HSEsol run on ordered Hf0.5Ti0.5Se2 [P-3m1], in the unit cell of HfTiS4 finished: calculated energy gap = 0.0 eV
HSE06+D3(BJ) run on Cd5S3SeTe [Imm2], at 4 GPa finished: calculated energy gap = 1.5 eV
vdW-DF run on CuScSbCl [R3m] finished: calculated energy gap = 0.0 eV
revPBE+D3(BJ) run on rutile MgF2 [P42/mnm] finished: calculated energy gap = 6.8 eV; vs measured: optical gap = 11.8 eV (single crystal, approximate one-photon absorption edge)
DFT-HSE06 run on ordered ZnS0.2Se0.6Te0.2 [Imm2], +3% equibiaxial strain in (001) finished: calculated energy gap = 2.2 eV
PBEsol+D3(BJ) run on ordered In1.5Ga0.5S3 [R3], -3% equibiaxial strain in (0001) finished: calculated energy gap = 0.4 eV
optB88-vdW run on MgCN2 [R-3m] finished: calculated energy gap = 3.8 eV
WC run on Mn2CoPdNi12 [I4/mmm] finished: calculated energy gap = 0.0 eV
HSEsol run on In3BN4 [P3m1] finished: calculated energy gap = 1.0 eV
HSEsol run on Sc3InAl2N6 [P3m1], at a pressure of 6 GPa finished: calculated energy gap = 1.5 eV
PBE+D3(BJ) run on WMoS3Se [Cm] finished: calculated energy gap = 0.8 eV
DFT-HSE06 run on As2S3 [C2/m], on the lattice of As2Se3 finished: calculated energy gap = 1.2 eV; vs measured: unstrained As2S3 (amorphous): optical gap = 2.3 eV (absorption edge, glass)
HSE06@PBE run on MoSeTe [Pmmn] finished: calculated energy gap = 1.2 eV
DFT-PBEsol run on ordered Mg0.75Zn0.25O [R-3m] finished: calculated energy gap = 3.1 eV
PBE0 run on ZnCd2Hg3S3Te3 [Cm] finished: calculated energy gap = 0.8 eV
DFT-HSE06 run on GeSnO3 [Pm-3m], on the lattice of GeTiO3 finished: calculated energy gap = 3.3 eV